Calculated properties

Compound; Symmetry; Case; Functional; Result; measured
bixbyite yttrium(III) oxide; -; neutral point defect H_{i}, periodic cell with 40 atoms; WC; "calculated widest gap near the Fermi level 3.479 eV; calculated gap between filled and empty levels 0.370 eV"; undoped Y2O3 (cubic, Ia-3): band gap = 5.6 eV
MnP-type nickel monosilicide; -; (001) slab, 5.5 Å thick film; LDA; work function 4.50 eV; NiSi (Pnma): work function = 4.82 eV
monoclinic Mo9B5P; C2/m; two widely spaced dopants; PET-OMAD-S (machine-learned potential); interaction energy of the pair (negative for attraction) -0.149 eV; -
tetragonal LaNi2P2; I4/mmm; (100) slab, 6.0 Å thick film; LDA; density of states within about 0.2 eV of the Fermi level 0.782 states/eV per atom; -
trigonal Pb3STe2; P-3m1; (10-10) slab, 15.6 Å thick film; GGA-PBEsol; ionization potential 4.59 eV; -
rhombohedral Al5PAs4; R3m; (11-20) slab, 4.0 Å thick film; GGA-PBE; ionization potential 5.70 eV; -
monoclinic Na3MnCAsO7; P21/m; -; GGA-PBE; net magnetic moment 0.38 μB per atom; -
half-Heusler TiNiSi; -; -; GGA-PBE; "hole mass (harmonic mean over directions) 1.128 m_e; shear modulus (Hill average) 92.73 GPa; Young's modulus (Hill average) 232.3 GPa; elastic constant C11 262.8 GPa; elastic constant C12 103.3 GPa"; -